Simulation summary

Within DFT-PBEsol, a Cu substitutional on Si (Cu_Si) in beta-SiC (defect charge -1, spin magnetic moment 2 μ_B) (remark: rough, as its electronic state depends on the k-points; sensitive to a small gap between the defect's levels) is found to have a Cu self-force constant along the softest principal axis of 8.9 eV/Å², an on-site force constant of Cu along the intermediate principal axis of 8.9 eV/Å² and an on-site spring constant k_max of copper in the direction of greatest stiffness of 11.9 eV/Å².